First-principles data

| Formula | Symmetry | Case | Functional | Remark | Smallest first-neighbour distance of germanium [Å] | Largest Ge–ligand distance in the first coordination shell [Å] |
|---|---|---|---|---|---|---|
| NiCoGeSi | No. 11 | - | PBEsol | - | 2.338 | 2.673 |
| Sn4Ge3 | No. 12 | - | PBE | - | 2.867 | 3.728 |
| ordered GeS0.25Se0.5Te0.25 | No. 6 | - | rev-vdW-DF2 | - | 2.412 | 2.618 |
| ordered ZnSn0.5Ge0.5O3 | No. 12 | - | r2SCAN | - | 1.842 | 1.976 |
| GeSi2O6 | No. 21 | biaxial ε_∥ = -2.25%, (001) plane | PBEsol | doubtful | 1.727 | 1.727 |
| ordered Si0.5Ge0.5 | No. 8 | - | PBEsol | - | 2.398 | 2.459 |
| ordered NiGe0.25Si0.75 | No. 6 | - | PBEsol | - | 2.322 | 2.724 |
| GeSi2N4 | No. 9 | - | PBEsol | - | 1.831 | 1.856 |
| TiMoGeSi3 | C2 | - | PBEsol | - | 2.511 | 2.788 |
| Ge5SiP6 | No. 8 | - | PBE+D3(BJ) | - | 2.357 | 2.481 |
| ordered Ge0.5Si2.5N4 | No. 6 | - | LDA | - | 1.791 | 1.824 |
| ordered GeSe0.75Te0.25 | No. 6 | - | r2SCAN+rVV10 | - | 2.537 | 2.774 |
| thortveitite-type In2Ge2O7 | C2/m | - | PBE | - | 1.744 | 1.780 |
| PbSnSi4Ge6 | No. 6 | - | r2SCAN | - | 2.403 | 2.711 |
| ordered TiSi0.75Ge0.25 | No. 10 | - | PBEsol | - | 2.646 | 2.968 |
| PtNiGe | Pm | - | PBE | - | 2.293 | 2.891 |